Calculated properties

At the r2SCAN+rVV10 level, a single Mo atom adsorbed on monolayer MoSe₂ (remark: functionals disagree on its spin) shows a minimum adatom–Se distance at the TS of the lowest-barrier hop of 2.76 Å, a z_TS − z_top(clean) for the lowest-barrier hop of 2.21 Å, a Bader charge at the saddle point of the lowest-barrier hop of 0.39 e and a Hirshfeld spin moment (absolute value) of the diffusing adatom at the top of the lowest hopping barrier of 5.02 μB.
According to r2SCAN+rVV10, a single Au atom adsorbed on monolayer WSe₂ has a minimum adatom–Se distance at the TS of the lowest-barrier hop of 2.47 Å, a z_TS − z_top(clean) for the lowest-barrier hop of 2.37 Å, a Bader charge at the saddle point of the lowest-barrier hop of -0.16 e and a Hirshfeld spin moment (absolute value) of the diffusing adatom at the top of the lowest hopping barrier of 0.66 μB.